Simulation summary

formula  system  theory  remark  calculated band gap E$_g$ of the undoped host [eV]  calculated minimum filled-to-empty band gap E$_{gap}$ of the doped material across the Brillouin-zone sampling points [eV]
rutile GeO$_2$ (P42/mnm) with Sn at 4.17% of the Ge positions and a dopant density of 1.5 × 10²¹ /cm³  neutral dopants in a periodic supercell, undoped r2SCAN lattice parameters, without SOC  r2SCAN  not checked against measurements  2.453  2.552